DFT results

Formula  Space group  Case  Theory  Remark  Substitution energy [eV]
pyrite-type PbO2  Pa-3  Sn substituting for Pb, 1 in 16  r²SCAN+rVV10  -  -2.49
Y-Ir-Pt-Al compound Y2IrPt3Al4  P-4m2  point defect Sn_Al (site 1 of 3), 1 in every 16 substituted  BEEF-vdW  doubtful: it includes the strain energy of another functional's geometry  0.96
cobalt hafnium silicide (Co2HfSi2)  I4/mmm  point defect Ga_Si, 1 in every 10 substituted  OFR2  doubtful: it includes the strain energy of another functional's geometry  1.11
Y-Pd-Ga compound Y2PdGa  P21/m  point defect Cu_Pd, 1 in every 8 substituted  PET-OMat-S (machine-learned potential)  -  1.34
yttrium antimonide (Y5Sb3)  P63/mcm  point defect In_Sb, 1 in every 12 substituted  DFT (r2SCAN)  -  1.29
Zr3S2Te4  P3m1  point defect Nb_Zr (site 2 of 3), 1 in every 12 substituted  r²SCAN+D3(BJ)-ATM  doubtful  1.71
magnesium mercury telluride (MgHg2Te3)  Imm2  point defect Ga_Mg, 1 in every 5 substituted  DFT (LDA)  doubtful: it includes the strain energy of another functional's geometry  1.43
Sr2Ga3  C2/c  Ge substituting for Ga (site 3 of 3), 1 in 18  DFT (r2SCAN)  -  -0.59
Cu3Sn  P63/mmc  Sb substituting for Cu, 1 in 18  SG4  doubtful: it includes the strain energy of another functional's geometry  1.72
CaSc2Pt3  P4/mmm  Ni substituting for Pt (14-fold site), 1 in 12  hybrid DFT (HSE06)  -  1.76
Nb2TaCN2  P3m1  point defect Se_C (site 1 of 2), 1 in every 8 substituted  SOGGA  doubtful: it includes the strain energy of another functional's geometry  4.28
InGa3As4  P3m1  Pb substituting for In, 1 in 4  r²SCAN+rVV10  doubtful: it includes the strain energy of another functional's geometry  1.56
Ge8Si5C3  Cm  point defect P_Si (site 1 of 5), 1 in every 15 substituted  DFT (r2SCAN)  -  0.19
Sr-Mg-Pd compound SrMg2Pd  Cmcm  point defect Ba_Sr, 1 in every 8 substituted  hybrid DFT (HSE06)  -  0.10
cubic TaKO3  -  point defect Ga_Ta, 1 in every 8 substituted  PET-OMat-S (machine-learned potential)  -  7.95
NaCdSb  P4/nmm  Hg substituting for Cd, 1 in 8  DFT-PBEsol  -  0.30